Simulation summary

tetragonal Zn3BeSe4 (P-4m2) / r²SCAN / shear modulus of elasticity 34 GPa / Young modulus 89 GPa
InGeTe2 (P4/mmm) / GGA-PBEsol / shear modulus of elasticity 20 GPa / Young modulus 53 GPa
monoclinic HoNiO3 / r2SCAN+U / shear modulus of elasticity 90.6 GPa / Young modulus 236 GPa
Sc3HfN4 (Pm-3m) / r²SCAN / shear modulus of elasticity 184 GPa / Young modulus 437 GPa
triclinic Sc11Nb3O24 (P1) / r²SCAN / shear modulus of elasticity 81 GPa / Young modulus 212 GPa
cubic DyMg3 (Fm-3m) / r²SCAN / shear modulus of elasticity 30 GPa / Young modulus 72 GPa
B35 CoSn / r²SCAN / shear modulus of elasticity 65 GPa / Young modulus 163 GPa
monoclinic MgSb4O11 (C2) / r²SCAN / shear modulus of elasticity 96 GPa / Young modulus 239 GPa
triclinic WO3 (P-1) / r²SCAN / shear modulus of elasticity 44 GPa / Young modulus 97 GPa
tetragonal Mg4HgZn3Te8 (P-4) / r2SCAN+rVV10 / shear modulus of elasticity 16 GPa / Young modulus 43 GPa
cubic Mg4RhCu6Si6 (Im-3m) / GGA-PBEsol / shear modulus of elasticity 22 GPa / Young modulus 61 GPa
orthorhombic PdPtSe2 (Pmmm) / r2SCAN+rVV10 / shear modulus of elasticity 18 GPa / Young modulus 51 GPa
trigonal Rb2KBi2ScS6 (P-3m1) / r2SCAN+rVV10 / shear modulus of elasticity 28 GPa / Young modulus 70 GPa
orthorhombic CsRbMgCd2Te4 (Pbam) / r2SCAN+rVV10 / shear modulus of elasticity 9 GPa / Young modulus 25 GPa
Ti3InN (Pm-3m) / GGA-PBEsol / shear modulus of elasticity 33 GPa / Young modulus 93 GPa
orthorhombic Mg2TaN3 (Cmc2_1) / r²SCAN / shear modulus of elasticity 57 GPa / Young modulus 150 GPa